Computed values

- low-density amorphous InGaZnO4 (4.75 g/cm³), O atom (bonded to 1 In and 2 Ga; 2.64 Å from the defect) at an O vacancy holding two H (charge +2; as one H on metal and a hydroxyl; the missing O was bonded to 2 In, 1 Ga and 1 Zn; nearest metals Ga at 1.9 Å, In at 2.2 Å, In at 2.6 Å, Zn at 2.6 Å and Zn at 3.5 Å): LAK on r2SCAN geometries (remark: such values missed their lab check; a learned potential made the glass) ¹⁷O quadrupolar coupling constant C_Q -4.50 MHz